Ti (titanium) (Fm3̄m)
functional: RPBE
stiffness matrix element C44: 58.48 GPa
Hill-averaged Poisson ratio: 0.334
longitudinal sound speed in the polycrystalline material: 5.826 km s⁻¹
aggregate shear-wave velocity VS: 2.910 km s⁻¹
θD from the mean sound velocity: 372.2 K
experiment: Ti (P63/mmc): Poisson's ratio 0.34 (>99% purity), longitudinal speed of sound 6130 m/s (293 K), transverse speed of sound 3.12 km/s (commercially pure); Ti (phase not stated): Debye temperature 420 K (mostly from low-temperature calorimetry)

AgLi₃ (Fm3̄m)
functional: DFT (PBEsol)
stiffness matrix element C44: 21.68 GPa
Hill-averaged Poisson ratio: 0.367